Computed values

1. InTiZnGa (Pmmm, No. 47): DFT (PBEsol) frequency of the lowest Γ-point optical mode (negative values denote imaginary frequencies) 110.5 1/cm, electron-phonon coupling parameter 0.177, electronic MFP λ_e (T = 300 K) 17.01 nm
2. FeP (I41md, No. 109): DFT (PBEsol) frequency of the lowest Γ-point optical mode (negative values denote imaginary frequencies) 148.7 1/cm
3. SrAlSnH (P3m1): DFT (PBEsol) frequency of the lowest Γ-point optical mode (negative values denote imaginary frequencies) 110.8 1/cm
4. Li2BaSnO4 (I-42m, No. 121), on the lattice of Li2BaGeO4: r2SCAN meta-GGA frequency of the lowest Γ-point optical mode (negative values denote imaginary frequencies) 136.4 1/cm, ε_∞ (isotropic average) 3.539, static refractive index n(0) averaged over directions 1.881, birefringence n_∥ − n_⊥ relative to the optic axis 0.048